Calculated properties

Q: What does HSE06+SOC give for the GaAsP (P content 6.25%)/aluminum arsenide heterojunction, pseudomorphic on GaAs(001)?
A: The E_c(AlAs) - E_c(GaAs0.9375P0.0625) is 0.051 eV, the E_v(GaAs0.9375P0.0625) - E_v(AlAs) is 0.566 eV, the calculated band gap E_g of GaAs0.9375P0.0625 is 1.354 eV and the calculated band gap E_g of AlAs is 1.971 eV.

Q: What does r2SCAN+rVV10 with HSE06 band edges give for the interface between potassium(110) and tetragonal zirconia-structured zirconia(101)?
A: The n-type Schottky barrier height is 0.36 eV.

Task: estimate the r2SCAN+rVV10 result for Pm-3n Cr3Si(110) on F-43m LuNiSb(110) (remark: this method failed a lab check: work of separation).
Answer: work of separation 3.41 J/m^2

Task: estimate the DFT (r2SCAN) result for the hafnium monosilicide/silicon(110) interface, with B segregated at the interface.
Answer: interface energy E_int 1.32 J/m^2

Task: estimate the r2SCAN+rVV10 with dielectric-dependent hybrid r2SCAN band edges result for P63mc ZnO(10-10) on 4H SiC(11-20) (remark: this method missed its lab check).
Answer: E_v(ZnO) - E_v(SiC) -2.27 eV and E_c(ZnO) - E_c(SiC) -2.40 eV

Q: What does DFT (r2SCAN) give for the dicobalt silicide/InGaP2(001) interface?
A: The interface energy E_int is 1.24 J/m^2.

Q: What does r2SCAN with HSE06 band edges give for the indium triphosphide/3C-SiC(110) interface (remark: this method failed its lab check)?
A: The n-type Schottky barrier height is -0.14 eV and the p-type Schottky barrier height is 2.36 eV.

Q: What does r2SCAN+rVV10 give for P-6m2 niobium nitride (10-10) grown on P2_13 iron monosilicide (100)?
A: The shortest distance across the interface is 1.81 Å and the interface dipole (ID) is 0.90 eV.

Q: What does r2SCAN+rVV10 with HSE06 band edges give for Pm-3m potassium nickel trifluoride (110) with a P2_1/m hafnium tritelluride (001) overlayer (remark: this method failed a lab check: a barrier's change between two metals on one substrate)?
A: The n-type Schottky barrier height is 2.18 eV and the p-type Schottky barrier height is 4.06 eV.

Q: What does r2SCAN+rVV10 give for P4/mmm titanium aluminide (110) grown on P2_1/c zirconia(111) (remark: this method failed a lab check: work of separation)?
A: The work of separation is 1.73 J/m^2.

Q: What does r2SCAN+rVV10 give for F-43m copper(I) chloride (110)/F-43m zinc sulfide (110) (remark: not checked against measurements)?
A: The E_v(CuCl) - E_v(ZnS) is 1.51 eV and the E_c(CuCl) - E_c(ZnS) is -0.30 eV.

Task: estimate the DFT (r2SCAN) result for the Ti3Pt/germanium(111) interface.
Answer: interface energy E_int 0.29 J/m^2

Task: estimate the DFT (r2SCAN) result for the a-ZrO2–AgHf interface (remark: a learned potential made the glass; this method failed a lab check: effective work function on HfO₂).
Answer: metal gate effective work function 3.697 eV

Task: estimate the r2SCAN+rVV10 with HSE06 band edges result for 6H silicon carbide (0001)B with a P6/mmm zirconium diboride (0001) overlayer (remark: this method failed a lab check: a barrier's change between two metals on one substrate).
Answer: n-type Schottky barrier height 0.54 eV and p-type Schottky barrier height 2.38 eV

Task: estimate the r2SCAN+rVV10 with HSE06 band edges result for F-43m CdS(110) on Pn-3m Cu2O(110).
Answer: E_v(CdS) - E_v(Cu2O) -0.82 eV and E_c(CdS) - E_c(Cu2O) -0.66 eV

Task: estimate the r2SCAN+rVV10 result for Pbcn ditungsten carbide (010) grown on R-3m Ti8C5(0001).
Answer: work of separation 5.21 J/m^2, shortest distance across the interface 1.92 Å and contact potential difference (CPD) -0.15 eV

Q: What does r2SCAN+rVV10 give for P4_2/mnm nickel fluoride (100) grown on Fm-3m germanium telluride (100)?
A: The work of separation is 0.31 J/m^2, the shortest distance across the interface is 3.18 Å and the interface dipole (ID) is 0.77 eV.

Q: What does DFT (r2SCAN) give for the a-HfO2–largely disordered Tl3Cr interface, with 2 O/nm² at the interface (remark: a learned potential made the glass)?
A: The vacuum WF of the gate electrode with the dielectric removed is 4.185 eV and the unrelaxed work of separation is 1.566 J/m^2.

Task: estimate the r2SCAN+rVV10 result for C2/c Pd5B2(100) grown on Fm-3m cobalt disilicide (111).
Answer: work of separation 3.21 J/m^2, shortest distance across the interface 2.25 Å and contact potential difference (CPD) -0.40 eV

Q: What does r2SCAN with HSE06 band edges give for ZrGe on 3C-SiC(110) (remark: this method failed its lab check)?
A: The n-type Schottky barrier height is 0.50 eV and the p-type Schottky barrier height is 1.72 eV.

Task: estimate the r2SCAN+rVV10 result for Pm-3m TbHg(100) on I-42m Cu2ZnGeS4(001).
Answer: shortest distance across the interface 2.66 Å and interface dipole (ID) -1.48 eV

Task: estimate the r2SCAN+rVV10 result for Pnma NiGe(001) on P42/nmc HfO2(100).
Answer: shortest distance across the interface 1.90 Å and interface dipole (ID) 1.55 eV

Task: estimate the r2SCAN with HSE06 band edges result for the ZrRuSi/InAlAs2(110) interface (remark: this method failed its lab check).
Answer: n-type Schottky barrier height 0.46 eV and p-type Schottky barrier height 0.90 eV

Task: estimate the r2SCAN+rVV10 with HSE06 band edges result for P2/c indium tantalate (110) with a Pm-3m LaZn(110) overlayer (remark: this method failed a lab check: a barrier's change between two metals on one substrate).
Answer: n-type Schottky barrier height 0.96 eV and p-type Schottky barrier height 4.40 eV